1. 4H-carborundum (P6_3mc, #186), complex formed by F at the C position and a C monovacancy, on the hexagonal site of C and the quasi-cubic site of C, net spin 0 μB at charge +1 and 1 μB at charge 0, in a metastable form at charge 0: r2SCAN + one-dimensional multiphonon theory with HSE06 coupling (remark: it has rearranged away from the named sites; from an extrapolated curve; such values missed their lab check badly, and real capture can be far faster) electron capture cross-section σn at 300 K via direct multiphonon emission, defect charge q = +1 before capture 2.3e-14 cm²
2. cubic yttrium(III) oxide, H interstitial defect, net spin 0 μB at charge +1 and 1 μB at charge 0: r2SCAN + one-dimensional multiphonon theory with HSE06 coupling (remark: one charge is never the lowest (negative U); from an extrapolated curve; such values missed their lab check badly, and real capture can be far faster) electron capture cross-section σn at 300 K via direct multiphonon emission, defect charge q = +1 before capture 6.9e-15 cm²
3. elemental silicon (Si), complex formed by substitutional Zn and a F interstitial defect, net spin 2 μB at charge +1 and 1 μB at charge 0: HSE06 + one-dimensional multiphonon theory (remark: the spin is unsure; such values missed their lab check badly, and real capture can be far faster) hole capture cross-section σp at 300 K via direct multiphonon emission, defect charge q = 0 before capture 1.4e-14 cm², hole capture cross-section σp at 150 K via direct multiphonon emission, defect charge q = 0 before capture 1.4e-14 cm², hole capture cross-section σp at 450 K via direct multiphonon emission, defect charge q = 0 before capture 1.2e-14 cm², direct multiphonon hole capture coefficient at 300 K for the defect in charge state 0 2.2e-07 cm³/s, Ea(σp) near 300 K, q = 0 before capture -0.01 eV
4. hafnium zirconate (HfZrO4) (Pc, #7), Ti at the Hf position, net spin 1 μB at charge -1 and 2 μB at charge -2: r2SCAN + one-dimensional multiphonon theory with HSE06 coupling (remark: such values missed their lab check badly, and real capture can be far faster) electron capture cross-section σn at 300 K via direct multiphonon emission, defect charge q = -1 before capture 1.1e-17 cm²
5. cubic diamond (carbon), substitutional N, net spin 0 μB at charge +1 and 1 μB at charge 0: r2SCAN + one-dimensional multiphonon theory with HSE06 coupling (remark: the carrier changes its orbital on the way; such values missed their lab check badly, and real capture can be far faster) hole capture cross-section σp at 300 K via direct multiphonon emission, defect charge q = 0 before capture 1.2e-24 cm²
6. β-gallia, complex formed by Sn at the Ga position and an O monovacancy, on the Ga site with 4 O neighbours at a mean 1.84 Å and the O site with 3 Ga neighbours at a mean 1.91 Å, net spin 1 μB at charge +2 and 0 μB at charge +1, in a metastable form at charge +2: HISS + one-dimensional multiphonon theory with HSE06 coupling (remark: one charge is never the lowest (negative U); the pair isn't bound at some charges; the host also self-traps holes; the repulsion is overstated; such values missed their lab check badly, and real capture can be far faster) hole capture cross-section σp at 300 K via direct multiphonon emission, defect charge q = +1 before capture 9.7e-22 cm²
7. zinc(II) oxide (ZnO), Te at the O position, net spin 0 μB at charge +6 and 1 μB at charge +5: HSE06 + one-dimensional multiphonon theory (remark: the same atoms are lower as another defect; it has rearranged away from the named sites; one charge is never the lowest (negative U); an unsure charge correction; one vibration describes it poorly; from an extrapolated curve; other routes probably dominate; such values missed their lab check badly, and real capture can be far faster) electron capture cross-section σn at 300 K via direct multiphonon emission, defect charge q = +6 before capture 2.5e-18 cm², electron capture cross-section σn at 150 K via direct multiphonon emission, defect charge q = +6 before capture 3.2e-21 cm², electron capture cross-section σn at 450 K via direct multiphonon emission, defect charge q = +6 before capture 2.4e-17 cm², direct multiphonon electron capture coefficient at 300 K for the defect in charge state +6 5.8e-11 cm³/s, apparent activation energy for thermally activated electron capture, from σn(T) near 300 K, capture at charge +6 0.18 eV
8. corundum (aluminium oxide), N at the O position, net spin 0 μB at charge +3 and 1 μB at charge +2: DD-r2SCAN + one-dimensional multiphonon theory with HSE06 coupling (remark: it has rearranged away from the named sites; a lower electronic state was found; the repulsion is overstated; such values missed their lab check badly, and real capture can be far faster) hole capture cross-section σp at 300 K via direct multiphonon emission, defect charge q = +2 before capture 1.8e-23 cm²
9. monoclinic zirconium oxide, Zr interstitial, net spin 1 μB at charge +3 and 0 μB at charge +2: HSE06 + one-dimensional multiphonon theory (remark: other routes probably dominate; such values missed their lab check badly, and real capture can be far faster) electron capture cross-section σn at 300 K via direct multiphonon emission, defect charge q = +3 before capture 5.1e-16 cm², electron capture cross-section σn at 150 K via direct multiphonon emission, defect charge q = +3 before capture 4.6e-16 cm², electron capture cross-section σn at 450 K via direct multiphonon emission, defect charge q = +3 before capture 8.4e-16 cm², direct multiphonon electron capture coefficient at 300 K for the defect in charge state +3 3.4e-09 cm³/s, apparent activation energy for thermally activated electron capture, from σn(T) near 300 K, capture at charge +3 0.02 eV
10. monoclinic hafnium dioxide (P2_1/c, #14), complex formed by Si at the Hf position and an O monovacancy, on the O site with 3 Hf neighbours at a mean 2.08 Å, net spin 1 μB at charge -1 and 0 μB at charge -2: r2SCAN + one-dimensional multiphonon theory with HSE06 coupling (remark: such values missed their lab check badly, and real capture can be far faster) electron capture cross-section σn at 300 K via direct multiphonon emission, defect charge q = -1 before capture 4.4e-19 cm²
11. beta-trisilicon tetranitride (P6_3/m, #176), complex formed by B at the Si position and antisite Si on the N sublattice, on the N site with 3 Si neighbours at a mean 1.73 Å, net spin 0 μB at charge +2 and 1 μB at charge +1: HISS + one-dimensional multiphonon theory with HSE06 coupling (remark: depends on where the coupling is taken; such values missed their lab check badly, and real capture can be far faster) hole capture cross-section σp at 300 K via direct multiphonon emission, defect charge q = +1 before capture 1.9e-20 cm²
12. gallium(III) nitride (GaN), complex formed by Ca at the Ga position and Mn at the Ga position, net spin 3 μB at charge 0 and 4 μB at charge -1: r2SCAN + one-dimensional multiphonon theory with HSE06 coupling (remark: from an extrapolated curve; other routes probably dominate; such values missed their lab check badly, and real capture can be far faster) hole capture cross-section σp at 300 K via direct multiphonon emission, defect charge q = -1 before capture 3.6e-16 cm²